DFT results

gaseous MgF(NH2) (name: amidofluoromagnesium) was studied in ωB97X-D3(BJ), where its interatomic distance d(Mg-F) equals 1.763 Å, its interatomic distance d(Mg-N) equals 1.880 Å and its fluorine–magnesium–nitrogen angle equals 180 °.
gaseous MgF2⁺ (doublet, cation of: magnesium difluoride) was studied in ωB97X-D3(BJ), where its centre-to-ligand Mg–F distance equals 1.822 Å and its ∠F–Mg–F equals 68 °.